rev-vdW-DF2 run on CH3* on acac-precovered NiAl(110) (mixed Al–Ni termination, 2.4 acac ligands/nm²), 1.64 nm² cell, acac: acetylacetonate finished: smallest bond length between C of the adsorbate and Ni of the surface = 2.10 Å, smallest bond length between C of the adsorbate and Al of the surface = 2.40 Å, maximum C–H bond distance in the adsorbate = 1.11 Å